We ran HSE06 hybrid DFT on the PtAu3(11-20) surface (P-6m2) (8.4 Å film) (remark: doubtful: it includes the strain energy of another functional's geometry) and found that its surface energy is 1.21 J/m2.